Calculated properties

Calculations on the reaction O-Cu(dmap)* + HCOOH → O-Cu(O2CH)* + Hdmap (co-reactant's ligand exchange; following O-H* + Cu(dmap)2 → O-Cu(dmap)* + Hdmap; the grafted Cu is bonded to one O and one OH of the surface; dmap = 1-dimethylamino-2-propoxo) on α-cristobalite SiO2(101) with 4.9 single silanols per nm² (1.63 nm² cell) with ωB97M-V//r2SCAN+rVV10 (remark: not checked against measurements; the reference surface relaxed to a lower form) yield an adsorption energy of the reactant before it reacts (negative values mean binding) of -0.83 eV and a ΔE_rxn from the separated reactants to the separated products, at the most favourable site found of 0.91 eV.
Calculations on a Zn atom (bonded to 3 O at 1.88 to 1.95 Å) in amorphous InGaZnO4 cooled from the melt at 3 K/ps (non-defective cell, melt-quench realization 6) with LAK on r2SCAN geometries (remark: such values missed their lab check; a learned potential made the glass) yield a ⁶⁷Zn quadrupole coupling C_Q (eQV_zz/h) of 54.6 MHz.
With harmonic transition-state theory on rev-vdW-DF2, we obtain for the elementary step BH2OC(CH3)(CHC(CH3)(O))* → BHOC(CH3)(CHC(CH3)(O))* + H* over the Rh(100) slab (remark: this method missed its lab check on barriers) a reactive sticking coefficient at 300 °C (log10) of 0.0.
With DD-r2SCAN, we obtain for a pair made of a N interstitial and a Fe-on-Ga substitution in hexagonal gallium nitride (total magnetic moment 3 μB for q = +1 and 4 μB for q = 0, metastable configuration at q = +1) (remark: may be a broken-symmetry spin state; such values missed their lab check) a FWHM at 0 K of the luminescence from electron capture by a centre of charge +1 of 0.46 eV and a free-to-bound emission linewidth at 0 K (hole capture in charge state 0) of 0.45 eV.